First-principles data

r2SCAN run on amorphous InGaZnO4 of low density (5.24 g/cm³), Zn atom (bonded to 4 O; 2.41 Å from the defect) at interstitial H (charge +1; as a hydroxyl; nearest metals Zn at 2.4 Å, Zn at 2.4 Å, In at 2.7 Å, In at 2.7 Å and In at 2.7 Å) (remark: not checked against measurements; a learned potential made the glass; without the cell's charged background, about 0.2 eV higher per unit of positive charge; with the core hole its sign may differ) finished: Zn 1s binding energy shift without final-state effects, relative to the Zn average in the defect-free film = -0.09 eV, change in the atom's initial-state Zn 1s binding energy on introducing the defect = 0.13 eV